Computed values

At the hybrid DFT (HSE06) level, missing O atom near the interface of amorphous La2O3 with amorphous SiO2 (layer: amorphous SiO2, distance from interface 2: 4.6 Å, bonded atoms: 2 Si) (remark: one site in one model; a metastable level; this method missed its lab check; includes rebonding) shows a vertical transition level relative to the a-La2O3 valence band maximum, q = -1 → 0 of 2.45 eV, an energy gained by relaxing the defect in charge state 0 from the geometry of charge state -1 of 2.21 eV and a total mass-weighted displacement, 0/-1 of 7.2 amu^½ Å.
According to hybrid DFT (HSE06), missing O atom near the interface of amorphous La2O3 with amorphous HfO2 (layer: amorphous HfO2, distance from interface 2: 5.2 Å, bonded atoms: 3 Hf) (remark: one site in one model; the glass itself may hold the carrier; this method missed its lab check; includes rebonding) has a vertical transition level relative to the a-La2O3 valence band maximum, q = -1 → -2 of 4.96 eV, an energy gained by relaxing the defect in charge state -2 from the geometry of charge state -1 of 0.65 eV, a vertical transition level relative to the a-La2O3 valence band maximum, q = -2 → -1 of 3.46 eV, an energy gained by relaxing the defect in charge state -1 from the geometry of charge state -2 of 0.85 eV and a total mass-weighted displacement, -1/-2 of 5.5 amu^½ Å.